Computed values

Compound, Symmetry, System, Method, Remark, Result
tungstenite (WS₂), P6₃/mmc, point defect Feᵢ, DD-RSH-CAM, -, "distance from the Fe atom to its nearest neighbour, S (charge +2) 2.45 Å; distance from the Fe atom to its nearest neighbour, S (charge +1) 2.18 Å; distance from the Fe atom to its nearest neighbour, S (charge 0) 2.19 Å"
CdI2-type HfS₂, -, point defect Fe_{Hf}, DD-RSH-CAM, this charge state isn't settled, "distance from the Fe atom to its nearest neighbour, S (charge +1) 2.43 Å; displacement of the Fe atom from the lattice site (charge +1) 0.01 Å; distance from the Fe atom to its nearest neighbour, S (charge 0) 2.48 Å; displacement of the Fe atom from the lattice site (charge 0) 0.01 Å; distance from the Fe atom to its nearest neighbour, S (charge -1) 2.49 Å; displacement of the Fe atom from the lattice site (charge -1) 0.00 Å"
2H-MoS₂, -, point defect Feᵢ, r2SCAN+rVV10, -, "distance from the Fe atom to its nearest neighbour, S (charge +2) 2.41 Å; distance from the Fe atom to its nearest neighbour, S (charge +1) 2.15 Å; distance from the Fe atom to its nearest neighbour, S (charge 0) 2.11 Å; distance from the Fe atom to its nearest neighbour, S (charge -1) 2.09 Å"
cubic CdS, F4̄3m, point defect Fe_{Cd}, DFT-HSE06, -, "distance from the Fe atom to its nearest neighbour, S (charge +1) 2.33 Å; displacement of the Fe atom from the lattice site (charge +1) 0.01 Å; distance from the Fe atom to its nearest neighbour, S (charge 0) 2.41 Å; displacement of the Fe atom from the lattice site (charge 0) 0.03 Å"